DFT results

Crystal & Case & Functional & Remark & ¹⁷O QCC (C_Q) [MHz] \\
\hline
amorphous InGaZnO4 of low density (4.75 g/cm³) & O atom (bonded to 1 In, 1 Ga and 1 Zn at 1.85 to 2.11 Å), defect-free, quenched sample 1 & LAK on r2SCAN geometries & such values missed their lab check; a learned potential made the glass & 5.47 \\